First-principles data

Compound, Symmetry, Method, Cell volume per atom [Å3/atom]
KSn2AsBr2, No. 187, PBEsol, 30.0